With r2SCAN+rVV10, we obtain for an Al atom (bonded to 2 C and Cl, and to F of the surface) of intact adsorbed AlMe2Cl on AlN(0001) with 3/4 ML of F (1 ML = one per top-layer Al atom) (coverage 1.00 per nm²) (remark: the slab has an unscreened polarization field; at best metastable, as a reacted form is lower; a bond of the surface opens) a shortest bond length Al-C of 1.91 Å, a longest bond length Al-C of 2.00 Å, a bond length Al-Cl of 2.26 Å, a bond length Al-F (to the surface) of 1.77 Å and a height above the adsorbate-free surface's top heavy atom of 1.0 Å. Calculations on V_P–H_i in gallium phosphide GaP (charge +1, spin 1/2, about Cs symmetry, nucleus: P with 4 Ga at 2.35 to 2.38 Å, 2.37 Å from the atom with the most spin, mean of 2 alike) with hybrid DFT (HSE06) (remark: this charge is never the stable one) yield a net spin on the atom (in its Voronoi cell) of 0.029 electrons, a net s spin on the atom (in its PAW sphere) of 0.002 electrons, a net p spin on the atom (in its PAW sphere) of 0.009 electrons and a net d spin on the atom (in its PAW sphere) of 0.002 electrons. Calculations on interstitial Ta in Al4Sb3As (P-43m) (an ordered alloy) with r2SCAN+rVV10 with HSE06 band edges (remark: a lower state may be missing; spin-orbit coupling matters here, and is left out; less sure for a partly filled d or f shell) yield a transition level above valence band (+2/+1) of 0.83 eV, a transition level below conduction band (+2/+1) of 0.60 eV, a transition level above valence band (+1/0) of 1.20 eV and a transition level below conduction band (+1/0) of 0.22 eV. With DFT (PBEsol), we obtain for the band of the antisymmetric deformation of CH3 bonded to O (4 modes per cell) at the reacting site after the step O-Hf(OMe)3* + H2S → O-Hf(OMe)2(SH)* + MeOH (earlier: Hf(OMe)4 monomer binds at O-H and loses OMe as MeOH) on α-cristobalite SiO2(101) with a single-silanol density of 4.9 nm⁻² (1.6 nm² cell) (remark: not checked against measurements; the product may have lower forms; rough, from few k-points) an infrared intensity (per cell, summed over both in-plane directions) of 19 km/mol. Calculations on an O atom (bonded to 1 In and 3 Zn; 3.42 Å from the defect) at an O vacancy (charge +2; the missing O was bonded to 4 Zn; nearest metals Zn at 2.3 Å, Zn at 2.4 Å, Zn at 2.4 Å, Zn at 3.3 Å and Zn at 3.4 Å) in amorphous InGaZnO4 with DFT (r2SCAN) (remark: not checked against measurements; a learned potential made the glass; without the cell's charged background, about 0.2 eV higher per unit of positive charge; with the core hole its sign may differ) yield an initial-state O 1s binding-energy shift (relative to its element's mean in the defect-free film) of 0.54 eV and an initial-state O 1s binding-energy shift (relative to the same atom without the defect) of 0.33 eV. Calculations on a (001)-oriented ferroelectric PbZr0.5Ti0.5O3 film (P4mm) sandwiched between short-circuited TiN(001) electrodes (17 cation planes thick, ending in PbO, ordered alloy, rock-salt TiN strained to fit the film, abrupt single-domain model) with r2SCAN+rVV10 (remark: not checked against measurements; the electrode is strained by up to 5.5%) yield an out-of-plane strain in the film's middle (relative to the bulk at the same in-plane lattice) of 0.5 %. Calculations on an O atom (bonded to 3 Ga; to 2 Ga and 1 Zn without the defect; 3.23 Å from the defect) at interstitial H (charge -1; as a hydroxyl; nearest metals Ga at 2.4 Å, Ga at 2.5 Å, Ga at 2.5 Å, Ga at 2.6 Å and Zn at 2.6 Å) in amorphous Ga-Zn oxide (Ga:Zn = 5:1) with DFT (r2SCAN) (remark: such values missed their lab check; a learned potential made the glass; metals trap two of the electrons; includes a lasting rearrangement of the glass) yield a quadrupole coupling C_Q of ¹⁷O of 5.70 MHz and a field-gradient asymmetry η of 0.45. Calculations on iridium (100) surface, bare before adsorption, with 10.2 × 10¹⁴ N atoms/cm² adsorbed (1.18 nm² cell) with r2SCAN+rVV10 (remark: a rebuilt layer, which a real surface needn't reach) yield a mean Bader charge (added N bonded to 3 Ir) of -0.78 e and a mean N-Ir bond length (added N bonded to 3 Ir) of 1.946 Å. Calculations on copper replacing niobium at the pure edge (1/2)⟨111⟩ dislocation in cubic Nb (Im-3m, cubic) (Burgers vector 1/2⟨111⟩, line along ⟨112⟩, glide plane (110), one defect per 8.0 Å of line) with DFT (PBEsol) yield a distance from Cu to its nearest atom (at the core) of 2.53 Å, a Löwdin charge of Cu (at the core) of 0.64 e, a distance of its best site from the core's centre of 0.9 Å and an excess Voronoi volume of its best site in the clean core of -3.1 %. With HSE06 ΔSCF, we obtain for an O atom (bonded to 3 Si at 1.77 to 1.93 Å; 2.6 Å from the defect's centre; 0.6 Å into the Si from the interface) at interstitial H (charge +1; 0.1 Å into the Si from the interface) in a stack of Si4O5N2 on Si(001) (remark: atoms' shifts narrowly missed their lab check; one small model of the interface; includes a wider rearrangement of the stack; atoms move off their sites) a core-level O 1s binding-energy shift (relative to the same atom without the defect) of 1.96 eV. Calculations on a Ga atom (bonded to 4 O; 2.76 Å from the defect) at an O vacancy (charge +2; the missing O was bonded to 2 Ga; nearest metals Ga at 1.9 Å, Ga at 2.7 Å, Ga at 2.8 Å, In at 2.8 Å and Ga at 3.1 Å) in amorphous In-Ga oxide (In:Ga = 1:2) with DFT (r2SCAN) (remark: such values missed their lab check; a learned potential made the glass) yield a quadrupole coupling C_Q of ⁷¹Ga of 25.8 MHz and a field-gradient asymmetry η of 0.06. With rev-vdW-DF2, we obtain for SiH3N(CH3)2* on Co/Si-terminated CoSi(100) bearing 0.6 pre-adsorbed 1,4-diisopropyl-1,4-diazabutadiene (iPr-dad) molecules per nm² (1.56 nm² cell, iPr-dad: 1,4-diisopropyl-1,4-diazabutadiene) (remark: it may split as it lands) a longest Si-H bond length within the adsorbate of 1.81 Å.